According to r²SCAN+rVV10, Ge15As8Te3Br (space group Pm-3n) has a calculated density of 5.94 g/cm³, a crystal binding energy relative to isolated atoms of 3.51 eV per atom and a N(EF) of 0.287 per eV per atom.

According to DFT-r2SCAN, CsCl-type AlCo has a surface energy weighted by Wulff facet area fractions of 2.45 J m⁻², an equilibrium morphology flatness of 1, an elongation of the equilibrium morphology of 1, a Wulff shape sphericity Ψ of 0.94 and an E_form (5 nm NP) of -0.315 eV per atom.

At the DFT-r2SCAN level, intermetallic NbPd (space group P4/mmm) shows a magnetic moment of 0.00 μB per atom.

According to DFT-r2SCAN, RhIr3Si2 (space group P-4m2) has a G of 64 GPa and a tensile modulus of 178 GPa.